Calculated properties

Formula; Symmetry; Theory; Magnetic moment [μB/atom]
Mn6Ga2B; I4/mmm; r2SCAN meta-GGA; 0.00
Li2SiO3; Cmc21; r2SCAN meta-GGA; 0.00